DFT results

Ti on the Al site at the Σ5 (210)[001] symmetric tilt grain boundary of L1_2 Al3Sc, 2.68 solute atoms per nm²
functional: PBEsol
remark: the functionals differ on the solute's moment
Ti impurity moment: 0.43 Bohr magnetons

substitutional Ti on the Ni site at the Σ5(310)[001] symmetric tilt grain boundary of CsCl-type NiAl, 1.29 solute atoms per nm²
functional: LDA
remark: the functionals differ on the solute's moment
Ti impurity moment: 0.00 Bohr magnetons